First-principles data

formula, case, theory, remark, "Ti–O bond length, the shortest bond of the Ti atom [Å]"
Ti on Hf's site in a stack of monoclinic HfO2(010) between TiN(001) electrodes, "10.6 Å from the electrode's outer plane at interface 1, in the monoclinic HfO2, at a site bonded to 7 O, 9.4×10¹³ per cm²", r2SCAN, one site in one model, 1.98